DFT results

Pt-Zn-Ni compound Pt3ZnNi2 (space group C2/m, #12); GGA-PBE; density of states within about 0.4 eV of the Fermi level 1.148 states/eV per atom; spin polarisation near the Fermi level -37.09 %; largest spin moment on one atom 0.624 μB; energy of mixing from PtZn and PtNi in the P4/mmm structure 14.48 meV/atom
tin germanide SnGe7 (space group P-43m, #215); RPBE; density of states within about 0.4 eV of the Fermi level 0.068 states/eV per atom
zirconium titanium silicide ZrTiSi2 (space group Pmn21, #31), germanium on the silicon site (Ge(Si)) (next to 2 Si, 3 Ti and 4 Zr), site fraction 1/16; GGA-PBEsol; density of states within about 0.4 eV of the Fermi level 0.365 states/eV per atom
Zr4C3N (space group Pm-3m, #221); r²SCAN (remark: doubtful); density of states within about 0.4 eV of the Fermi level 0.187 states/eV per atom